DFT results

Crystal	Space group	Method	Calculated band-gap energy [eV]
NaPH₂	C2/c, #15	HSE06	3.09